Computed values

Task: estimate the r²SCAN result for Ru4Hf3Si (P4/mmm).
Answer: volume per atom 16 A^3/atom

Q: What does r²SCAN+rVV10 give for Ho2SeS2 (C2/c)?
A: The formation enthalpy is -2.3 eV/atom.

Task: estimate the r²SCAN+rVV10 result for the calcite-type aluminum orthoborate (10-14) surface.
Answer: ionisation potential from a semi-local functional 8.34 eV and electron affinity Eea calculated with a semilocal XC functional 1.51 eV

Q: What does r²SCAN+rVV10 give for SnNaTe (P-3m1)?
A: The volume per atom is 37 A^3/atom.

Q: What does r²SCAN+D4 give for MoV6S14 (P6_3/m) (remark: the magnetic order is undecided)?
A: The net magnetic moment μ is 0.3 μ_B/atom.

Q: What does BEEF-vdW give for the hydrogen interstitial in Sn4AgPt3 (P6_3/mmc) (remark: in a cell of 16 atoms)?
A: The binding energy Eb of one inserted H atom is -0.87 eV and the V(host + one H atom) − V(host) is 4.9 Å3.

Task: estimate the r²SCAN result for In3Mg20Ba6 (R-3m).
Answer: volume per atom 30 A^3/atom

Q: What does r²SCAN give for the PaTh2P4 (301) surface (I-42d)?
A: The E_surf is 1.3 J m⁻².

Experimentally, GeO2 (P42/mnm) has a refractive index of 2.05 (tetragonal, rutile). Experimentally, GeO2 (hexagonal, P3121) has a size of the birefringence of 0.04.
Q: What does r²SCAN, of the electrons alone, at long wavelengths give for rutile germanium dioxide?
A: The RI is 2.008 and the birefringence Δn is 0.082.

Task: estimate the r²SCAN result for the Al2Th (10-12) surface (P6/mmm).
Answer: E_surf 1.6 J m⁻²

Q: What does r²SCAN give for PdPbGe (P213)?
A: The net magnetic moment μ is 0.0 μ_B/atom.

Q: What does r²SCAN give for the W3TeS5 (10-10) surface (P31m)?
A: The E_surf is 1.6 J m⁻².

Task: estimate the PBEsol result for ReB3 (rhenium triboride) (P-6m2).
Answer: calculated band gap 0.0 eV

Q: What does r²SCAN give for LaBN2 (P-1)?
A: The B0 is 128 GPa.

Q: What does r²SCAN give for V4B11 (P6/mmm)?
A: The B0 is 264 GPa.

Task: estimate the the study of a defect (r²SCAN, against HSE06's band edges) result for a missing oxygen atom in ordered Ba0.5Sr0.5ZrO3 (Pmc2_1).
Answer: formation energy of V_O at midgap in the O-poor limit -2.18 eV